{"compound": "Ge4Ni2Pd", "space_group": "R-3m", "system": "iron substitutional on nickel (Fe_{Ni}), 1 in 8", "method": "DFT (r2SCAN)", "density of states within about 0.4 eV of the Fermi level [states/eV per atom]": 0.368}